Simulation summary

PBEsol run on hydroxylated monoclinic HfO2(-111) slab carrying 2.3 bridging and 2.3 terminal OH groups per square nanometer, band of the O-H stretch of hydrogen-bonded OH bonded to two Hf (the 3rd highest in wavenumber of 3 such; one mode per cell) at the reacting site after the step O-H* + TaCl5 → O-TaCl4* + HCl, in-plane cell area of 1.3 nm² (remark: such values missed their lab check in r2SCAN+rVV10; the product may have lower forms) finished: harmonic normal-mode frequency = 2584 1/cm
r2SCAN+rVV10 run on clean Ru(0001), gain peak (mostly the umbrella of CH3 bonded to three Ru) in the infrared difference spectrum (after less before, reacting groups only, field normal to the surface, 20 cm-1 line width) of the step AlMe2* → AlMe* + Me* (earlier: AlMe3 monomer dissociates at its bond to Me), in-plane cell area of 1.0 nm² (remark: such values missed their lab check in r2SCAN+rVV10; one Me had left the Al atom beforehand, which the equation doesn't show; other bonds also changed, which the equation doesn't show; the product may have lower forms) finished: harmonic normal-mode frequency = 1172 1/cm
PBEsol run on β-Si3N4(0001) with 6.0 NH2 and 6.0 NH per nm², band of the less bonded N-H stretch of hydrogen-bonded NH2 bonded to Hf and Si (one mode per cell) at the reacting site after the step N-HfCl3* + NH3 → N-HfCl2(NH2)* + HCl (earlier: HfCl4 binds at N-H and loses Cl as HCl), 1.5 nm² cell (remark: such values missed their lab check in r2SCAN+rVV10; the product may have lower forms) finished: harmonic normal-mode frequency = 3396 1/cm
PBEsol run on bare Si(001) slab with the (2×1) reconstruction, band of the Ge-C stretch of CH3 bonded to Ge (mixed with the twist of GeH2 bonded to C and Si; 2 modes per cell) at the reacting site after the step GeH3CH3(g) → GeH2CH3* + H* (at the two atoms of one dimer (bare Si and bare Si)), in-plane cell area of 2.4 nm² (remark: the product may have lower forms) finished: intensity-weighted band centre (harmonic) = 573 1/cm
r2SCAN run on 4H-silicon carbide, Al atom occupying a Si lattice site complexed with a C vacancy defect (Al_Si–v_C), 4H polytype, charge -2, Cs symmetry, local vibrational mode: the 3rd highest of 3, mostly of atoms other than the defect's Al, in a phonon gap (remark: its lab check passed, but had no case like this) finished: mode frequency (harmonic) = 662 1/cm, harmonic vibrational frequency with carbon-13 substituted for carbon-12 at a neighbouring site 2.10 Å from the defect's aluminum atom = 649 1/cm
r2SCAN+rVV10 run on α-cristobalite SiO2(101) slab bearing 4.9 single silanols (≡Si-OH) per square nanometer of surface, band of the torsion of OH bonded to Si (one mode per cell) at the reacting site before the step O-HfCl3* + tBuOH → O-HfCl2(OtBu)* + HCl (earlier: HfCl4 binds at O-H and loses Cl as HCl), in-plane cell area of 1.6 nm² (remark: such values missed their lab check in r2SCAN+rVV10) finished: harmonic normal-mode frequency = 509 1/cm, harmonic wavenumber after deuteration (H → D) = 369 1/cm
r2SCAN+rVV10 run on bare Mo(110), band of the bend of CH bonded to two C and two Mo (mixed with the C-C stretch of CH bonded to two C and Mo; C-C stretch of CH bonded to two C and two Mo; the 2nd highest in wavenumber of 7 such; one mode per cell) at the reacting site after the step RuCp2 → Ru(C5H5)* + C5H5*, 1.1 nm² cell (remark: such values missed their lab check in r2SCAN+rVV10; the product may have lower forms) finished: harmonic normal-mode frequency = 1292 1/cm
PBEsol run on amorphous InGaZnO4 with 6.9 OH per nm², band of the O-H stretch of hydrogen-bonded OH bonded to In and Zn (one mode per cell) at the reacting site before the step O-H* + AlMe3 → O-AlMe2* + CH4, 1.2 nm² cell (remark: such values missed their lab check in r2SCAN+rVV10; one small patch, and a learned potential made the glass) finished: harmonic normal-mode frequency = 3449 1/cm
rev-vdW-DF2 run on hydroxylated hexagonal La2O3(0001), with 10.0 OH per nm², band of the bend of OH bonded to three La (mixed with the bend of OH bonded to two La; the 2nd highest in wavenumber of 3 such; 2 modes per cell) at the reacting site before the step O-H* + MoO2Cl2 → O-MoO2Cl* + HCl, 1.2 nm² cell (remark: such values missed their lab check in r2SCAN+rVV10; one of several forms of this termination) finished: intensity-weighted band centre (harmonic) = 643 1/cm
PBEsol at r2SCAN's lattice run on aluminum nitride, B atom occupying an Al lattice site complexed with a Hf atom occupying an Al lattice site (B_Al–Hf_Al), charge +1, C1 symmetry, local vibrational mode: the 2nd highest of 2, mostly of atoms other than the defect's B, in a phonon gap (remark: its lab check passed, but had no case like this) finished: mode frequency (harmonic) = 583 1/cm
PBEsol at r2SCAN's lattice run on gallium(III) nitride, As atom occupying a N lattice site complexed with a P atom occupying a N lattice site (As_N–P_N), charge +1, C1 symmetry, local vibrational mode: the 3rd highest of 3, mainly a stretch of Ga-P, in a phonon gap (remark: its lab check passed, but had no case like this) finished: mode frequency (harmonic) = 389 1/cm
PBEsol at r2SCAN's lattice run on alpha-aluminum oxide, N atom occupying an O lattice site complexed with a Zr atom occupying an Al lattice site (N_O–Zr_Al), charge 0, C1 symmetry, local vibrational mode: the only one, mainly a stretch of Zr-N (remark: its lab check passed, but had no case like this) finished: mode frequency (harmonic) = 955 1/cm
HSE06 at r2SCAN's lattice run on bixbyite indium(III) oxide (space group Ia-3, #206), Ga atom occupying an In lattice site complexed with a N atom occupying an O lattice site (Ga_In–N_O), charge +2, C1 symmetry, local vibrational mode: the 2nd highest of 2, mainly a stretch of Ga-N (remark: its lab check passed, but had no case like this; may lie within the host's longitudinal optical band) finished: mode frequency (harmonic) = 637 1/cm
PBEsol at r2SCAN's lattice run on β-Ga2O3 (space group C2/m), Be on Ga's site next to C on O's site, charge +1, at a 4-fold site of Ga, 4-fold site of Ga and a 3-fold site of O, C1 symmetry, local vibrational mode: the 2nd highest of 3, shared by the defect's Be and C (remark: its lab check passed, but had no case like this) finished: mode frequency (harmonic) = 1064 1/cm
r2SCAN run on zinc-blende SiGe (space group F-43m), C on Si's site next to a vacancy of Si, an ordered alloy, charge +1, Cs symmetry, local vibrational mode: the 2nd highest of 3 (remark: the cell may be too small; may depend on the cell's size and k-points) finished: mode frequency (harmonic) = 527 1/cm, harmonic wavenumber ν̃ with the defect's carbon-12 atom replaced by carbon-13 = 508 1/cm
PBEsol run on 2H-tungsten diselenide, O atom occupying a Se lattice site complexed with a Se vacancy defect (O_Se–v_Se), 2H polytype, at the measured lattice, charge -1, Cs but nearly C3v symmetry, local vibrational mode: the 3rd highest of 3 finished: mode frequency (harmonic) = 474 1/cm
HSE06 at r2SCAN's lattice run on zinc telluride, Al atom occupying a Zn lattice site complexed with a Zn vacancy defect (Al_Zn–v_Zn), charge -1, Cs symmetry, local vibrational mode: the 3rd highest of 3 finished: harmonic vibrational frequency (64-site supercell, single k-point) = 296 1/cm
PBEsol at r2SCAN's lattice run on cadmium telluride, F atom occupying a Te lattice site complexed with a Cd vacancy defect (F_Te–v_Cd), charge +1, Cs symmetry, local vibrational mode: the 2nd highest of 2 found about its light atoms (remark: the structure may be metastable in r2SCAN) finished: harmonic vibrational frequency (64-site supercell, single k-point) = 194 1/cm
PBEsol at r2SCAN's lattice run on sphalerite (zinc sulphide), Al atom occupying a Zn lattice site complexed with a Zn vacancy defect (Al_Zn–v_Zn), charge -1, Cs symmetry, local vibrational mode: the highest of 5 found about its light atoms, mainly a stretch of S-Al (remark: the defect has a further local mode, which wasn't calculated) finished: harmonic vibrational frequency (64-site supercell, single k-point) = 460 1/cm
rev-vdW-DF2 run on clean Ir(111), band of the Ge-H stretch of GeH3 bonded to Ir (2 modes per cell) at the reacting site after the step GeH4 → GeH3* + H*, in-plane cell area of 1.0 nm² (remark: such values missed their lab check in r2SCAN+rVV10; the product may have lower forms) finished: intensity-weighted band centre (harmonic) = 2011 1/cm
r2SCAN run on indium(III) phosphide, Be atom occupying an In lattice site complexed with a P-on-In antisite defect (Be_In–P_In), charge 0, Cs symmetry, local vibrational mode: the 3rd highest of 13 found about its light atoms (remark: further local modes may be missing) finished: mode frequency (harmonic) = 397 1/cm, harmonic vibrational frequency (64-site supercell, single k-point) = 399 1/cm
RPBE run on germanium, substitutional Al impurity complexed with a substitutional N impurity (Al_Ge–N_Ge), at the measured lattice, charge -2, Cs symmetry, local vibrational mode: the 2nd highest of 5 (remark: the cell may be too small) finished: harmonic vibrational frequency (64-site supercell, single k-point) = 503 1/cm